Calculated properties

| compound | space group | case | functional | remark | result |
|---|---|---|---|---|---|
| zinc monoxide | - | Tc atom occupying a Zn lattice site, total magnetic moment 2 μB for q = +3 and 1 μB for q = +2 | r2SCAN meta-GGA | the spin is unsure; this method missed its lab check | transition level above valence band (+3/+2) 0.68 eV; transition level below conduction band (+3/+2) 0.58 eV |
| fluorite calcium difluoride | - | Au atom occupying a Ca lattice site | G0W0@r2SCAN + r2SCAN relaxation energies | spin-orbit coupling matters here, and is left out; less sure for a partly filled d or f shell; an unsure finite-size correction; the host's gap may be too narrow; not converged with the cell's size; not checked against measurements | transition level above valence band (-1/-3) 8.36 eV |
| GaAlSb2 | P-4m2, No. 115 | Pb atom occupying an Al lattice site, chemically ordered alloy | r2SCAN+rVV10 with HSE06 band edges | spin-orbit coupling matters here, and is left out; this method missed its lab check | transition level above valence band (+1/0) 0.96 eV; transition level below conduction band (+1/0) 0.14 eV |
| galena (lead monosulfide) | Fm-3m, No. 225 | C interstitial | r2SCAN+rVV10 with HSE06 band edges | a lower state may be missing; spin-orbit coupling matters here, and is left out; this method missed its lab check | transition level above valence band (+1/0) 0.25 eV; transition level below conduction band (+1/0) 0.55 eV; transition level above valence band (0/-1) 0.68 eV; transition level below conduction band (0/-1) 0.13 eV |